Calculated properties

Formula	Case	Functional	Remark	Ti magnetic moment (Hirshfeld) [Bohr magnetons]	Total magnetic moment [Bohr magnetons]
Ti adatom on freestanding perfect graphene, biaxially stretched by 4%	where the adatom comes to rest	r2SCAN+rVV10	the spin state depends on the k-mesh	1.97	2